hafnium titanium oxide (HfTiO4) [P2/c], hafnium self-interstitial (Hf_i) by r2SCAN with HSE06 band edges → unpaired electrons (charge +4) 0.00, unpaired electrons (charge +3) 1, unpaired electrons (charge +2) 0.00, unpaired electrons (charge +1) 1, unpaired electrons (charge 0) 0.00